Computed values

* epitaxial In₀.₅Ga₀.₅P on GaAs(001) with no misfit strain relaxation, P atom (bonded to 3 Ga at 2.39 to 2.40 Å and 1 In at 2.53 Å; 0.7 Å into the In0.5Ga0.5P from the interface) in a stack: r2SCAN ΔSCF on HSE06 geometries (remark: atoms' shifts narrowly missed their lab check; one small model of the interface; the alloy is an ordered stand-in) core-level P 2p binding-energy shift (relative to the mean line inside the In0.5Ga0.5P) 0.09 eV
* SF₄ precursor or gas species adsorbed on hydroxylated anatase TiO₂(001), terminal OH site density 4.7/nm², 0.78 intact molecules per nm²: rev-vdW-DF2//r2SCAN+rVV10 (remark: not checked against measurements; the real surface's reconstruction is left out; at best metastable, as a reacted form is lower in r2SCAN+rVV10) adsorption energy (negative if bound) -0.53 eV
* HNMe2 adsorbed on a free sheet of graphene, 0.77 intact molecules per nm²: rev-vdW-DF2//r2SCAN+rVV10 adsorption energy (negative if bound) -0.30 eV
* gaseous AlF2I, name: difluoroiodoaluminium: binary-encounter-Bethe (BEB) theory on Hartree-Fock orbitals with an ωB97M-V threshold (remark: not checked against measurements) peak total electron-impact ionization cross section 8.58 Å², electron energy at the peak of the ionization cross section 74 eV
* La on Al's site in a stack of amorphous Al2O3 between W(110) electrodes with 6.2 more O per nm², 2.9 Å from the electrode's outer plane at interface 1, at a site bonded to 4 O, 8.8×10¹³ per cm²: LAK (remark: one site in one model; includes a wider rearrangement of the stack; only its sign was checked against measurements) shift of the electron barrier (positive if the effective work function rises) 0.28 eV
* free pair of neutral zinc and strontium atoms, head-on approach along the lowest potential curve found, at the stated c.m. energy: scalar-relativistic PBE0 (remark: not checked against measurements) distance of closest approach (at 1000 eV) 0.605 Å, distance of closest approach (at 3000 eV) 0.4213 Å
* bare W(110), surface W atom (bonded to H and 10 W, and to B of the adsorbate; level with the adsorbate-free surface's top heavy atom; one of 2 alike) beside reacted B2H6 (split into BH3 (on W), BH2 (on W) and H (on W)), coverage 0.88 per nm²: r2SCAN on r2SCAN+rVV10 geometries (remark: other products may be lower) Bader charge of W (ground state) 0.17 e, Bader charge of W (with the core hole, counting its charge) -0.45 e, range of the initial-state W 4f7/2 shifts over the like atoms (highest less lowest) 0.18 eV
* HfO₂ (Pca2₁) doped with Sn at 18.8% of the cation sublattice, no applied stress, random alloy modelled by one Hf₂₆Sn₆O₆₄ SQS, single-domain, axis convention: 1 the longest axis, 3 parallel to P on the fluorite-referenced branch: HSE06 (remark: not checked against measurements) piezoelectric constant d33,f of a clamped film (along c) -8.34 pm/V
* monolayer GeS (SnS type), subjected to +4% biaxial strain, after structural optimization of a polar input geometry: PBEsol (remark: not checked against measurements) lattice constant along the armchair axis 4.193 Å, lattice constant along the zigzag axis 3.886 Å, thickness between its outer atomic planes 2.42 Å, polar displacement of the metals along the armchair axis 0.470 Å, in-plane 2D polarization 380 pC/m, effective charge of a metal atom over its polar displacement 4.1 e
* free pair of neutral nickel and rubidium atoms, zero of energy at infinitely separated atoms, lowest electronic state obtained: scalar-relativistic ωB97M-V (remark: not checked against measurements) interaction energy (1.2 Å apart) 40.84 eV, interaction energy (1.3 Å apart) 25.42 eV, interaction energy (1.4 Å apart) 15.65 eV, interaction energy (1.5 Å apart) 9.522 eV, interaction energy (1.6 Å apart) 5.729 eV, interaction energy (1.8 Å apart) 2.071 eV
* cubic zinc telluride, point defect Co_Zn: HSE06 (remark: spin-orbit coupling matters here, and is left out; less sure for a partly filled d or f shell; this method missed its lab check) transition level above valence band (0/-1) 1.57 eV, transition level below conduction band (0/-1) 0.75 eV
* hydrogenated amorphous silicon carbonitride (SiCN:H) with 39% H (modelled as Si36N22C28H54), reaction Si-N + H2O → Si-OH + H-N of one molecule with one Si-N bond, at one 1.77 Å bond picked as typical, with the attacked Si bonded to 1 N and 3 C, and the leaving N to 3 Si at angles of 113° and 119° to the bond, with the molecule beside it, before it reacts: r2SCAN+rVV10 (remark: the glass is a bond-switching model) distance from the attacked Si to the leaving N 1.77 Å, distance from the attacked Si to the molecule's O 4.94 Å, distance from the molecule's O to the transferred H 0.97 Å, distance from the leaving N to the transferred H 3.92 Å
* gas-phase ion-pair formation e⁻ + Ni(OH)(Me-amd) → Ni(OH)⁺ + Me-amd⁻ + e⁻, Me-amd: N,N'-dimethylacetamidinato: ωB97M-V//ωB97X-D3(BJ) (remark: not checked against measurements) thermochemical threshold energy at 0 K 10.30 eV
* Zr in place of Hf at the 180° domain wall on (100) in polar orthorhombic (Pca21) Hf0.5Zr0.5O2, with the tetragonal pattern kept and the polar layers in register, cations ordered in planes that alternate along c, charge 0, defect at (0, 0, 0) of the non-polar parent's cell, one defect per 51 Å² of wall: HSE06 on r2SCAN+rVV10 geometries (remark: not checked against measurements; the fixed cell favours places midway through a step) binding energy to the wall (positive if they attract) 0.005 eV
* amorphous In-Ga-Zn oxide (In:Ga:Zn = 5:1:3), O atom (bonded to 3 In and 1 Zn; 3.94 Å from the defect) at an O vacancy holding one H (charge +1; as H on metal; the missing O was bonded to 3 In and 1 Zn; nearest metals In at 2.0 Å, In at 2.2 Å, Zn at 2.2 Å, In at 2.7 Å and In at 3.5 Å): r²SCAN (remark: such values missed their lab check; a learned potential made the glass) quadrupole coupling C_Q of ¹⁷O 1.91 MHz, field-gradient asymmetry η 0.73
* Σ5 (310) symmetric tilt grain boundary about the [001] axis in L12 Al₃Sc, with Cu substituting for Sc, solute coverage of 0.95 nm⁻²: r²SCAN shortest Cu-Al distance 2.47 Å, shortest Cu-Sc distance 2.84 Å, expansion normal to the boundary, relative to the clean one 0.01 Å
* monoclinic (P21/c) ZrO₂ with La on 3.12% and Gd on 3.12% of cation sites and compensating vacancies on 1.56% of O sites, zero external stress, random alloy modelled by one Zr₃₀LaGdO₆₃ SQS: r²SCAN (remark: not checked against measurements) shortest edge of the pseudocubic cell 5.177 Å, middle edge of the pseudocubic cell 5.253 Å, longest edge of the pseudocubic cell 5.350 Å
* clean GaN(000-1)-2×2 with Ga adatoms, reaction AlCl3(g) → AlCl2* + Cl* (dissociative adsorption; AlCl2 goes to the N rest atom and Cl to the Ga adatom) at an adatom and the nearest rest atom (bare Ga and bare N), 1.05 nm² cell: transition-state theory on RPBE//r2SCAN+rVV10 (remark: r2SCAN+rVV10 missed its lab check on barriers) log10 of the rate constant of crossing the barrier in s⁻¹ (from the adsorbed state, 700 °C) 11.1, log10 of the rate constant of crossing the barrier in s⁻¹ (from the adsorbed state, 900 °C) 11.5, log10 of the rate constant of crossing the barrier in s⁻¹ (from the adsorbed state, 1100 °C) 11.8
* YF₃(010), reaction Y(acac)* + 2 F* → Y vacancy + YF2(acac)(g) at a top Y atom (originally bonded to 8 F), 1.66 nm² surface cell: ωB97M-V//r2SCAN+rVV10 (remark: not checked against measurements) desorption energy of the etch product 5.96 eV
* clean Ru(0001), trimethylamine adsorbed, supercell area 1.01 nm², p_gas = 10 Pa: transition-state theory on rev-vdW-DF2//r2SCAN+rVV10 (remark: this method missed its lab check on desorption) log10 of the equilibrium fractional coverage by the intact molecule, ignoring reactions (250 °C) -1.1
* gaseous pyrazine⁺, doublet, cation of: pyrazine: ωB97X-D3(BJ) zero-point energy 2.028 eV
* gas-phase dissociation Et2S2 → CH3CH2SSCH2 + CH3, parent molecule: diethyl disulfide: r2SCAN-D4//ωB97X-D3(BJ) (remark: not checked against measurements) bond dissociation energy at 0 K 3.20 eV
* scission of chemisorbed W(CH₂) into adsorbed W and adsorbed CH₂ on tetragonal WSi₂(112) terminated by Si: r2SCAN+rVV10//rev-vdW-DF2 (remark: this method puts whole depositions too far uphill; the surface itself rearranges) reaction energy (each species adsorbed separately) 0.47 eV
* low-density a-InGaZnO₄ (ρ = 5.24 g/cm³), Zn atom (bonded to 4 O; 3.59 Å from the defect) at interstitial H (charge -1; as a hydroxyl; nearest metals Ga at 2.4 Å, Zn at 2.5 Å, Ga at 3.1 Å, Ga at 3.6 Å and Zn at 3.6 Å): r²SCAN (remark: not checked against measurements; a learned potential made the glass; it may ionize in a larger cell; metals trap two of the electrons, and in HSE06 such forms are almost never as stable as charge +1; includes a lasting rearrangement of the glass; without the cell's charged background, about 0.2 eV higher per unit of positive charge; with the core hole its sign may differ) initial-state Zn 1s binding-energy shift (relative to its element's mean in the defect-free film) -0.69 eV, initial-state Zn 1s binding-energy shift (relative to the same atom without the defect) -0.61 eV